Crystal & Symmetry & Method & Result \\
\hline
Hf$_{3}$ZrN$_{2}$ & P$\bar{3}$m1 & DFT-r2SCAN & states at Fermi level with spin-orbit coupling 0.72 per eV per atom; cohesive energy with spin-orbit coupling 6.90 eV/atom \\
Co$_{3}$Ni$_{3}$Pt & P6$_{3}$/m & DFT-r2SCAN & states at Fermi level with spin-orbit coupling 0.89 per eV per atom; cohesive energy with spin-orbit coupling 4.70 eV/atom \\
La$_{2}$NiBeI & P$\bar{6}$m2 & r²SCAN+rVV10 & states at Fermi level with spin-orbit coupling 0.52 per eV per atom \\
ScMgIrZn & F$\bar{4}$3m & DFT-r2SCAN & states at Fermi level with spin-orbit coupling 0.54 per eV per atom; cohesive energy with spin-orbit coupling 3.94 eV/atom \\
HfMoAl$_{6}$ & P4/mmm & DFT-r2SCAN & states at Fermi level with spin-orbit coupling 0.29 per eV per atom \\
TaFeNiAl & F$\bar{4}$3m & DFT-r2SCAN & states at Fermi level with spin-orbit coupling 0.21 per eV per atom; cohesive energy with spin-orbit coupling 5.44 eV/atom \\
Mg$_{5}$Au$_{2}$In$_{2}$ & Cmce & DFT-r2SCAN & states at Fermi level with spin-orbit coupling 0.36 per eV per atom \\
DyAuGe & P6$_{3}$mc & DFT-r2SCAN & states at Fermi level with spin-orbit coupling 0.12 per eV per atom \\
Rh$_{2}$PtZn$_{3}$ & P4/mmm & DFT-r2SCAN & states at Fermi level with spin-orbit coupling 0.34 per eV per atom; cohesive energy with spin-orbit coupling 3.85 eV/atom \\
Am5V2O12 & C2/m & r²SCAN+U & states at Fermi level with spin-orbit coupling 0.59 per eV per atom \\
Hf$_{3}$Mn$_{2}$Zn & P4/mmm & DFT-r2SCAN & states at Fermi level with spin-orbit coupling 1.04 per eV per atom; cohesive energy with spin-orbit coupling 4.43 eV/atom \\
Ba$_{2}$CuZnSn$_{2}$ & P$\bar{6}$m2 & DFT-r2SCAN & states at Fermi level with spin-orbit coupling 0.39 per eV per atom \\